Computed values

Compound, Symmetry, Theory, Remark, E_form [eV per atom]
ordered Sn1.5Si2.5Pb3, #160, revTPSS, doubtful: it includes the strain energy of another functional's geometry, 0.4
Sn3Ni2Co, #164, r2SCAN meta-GGA, -, 0.2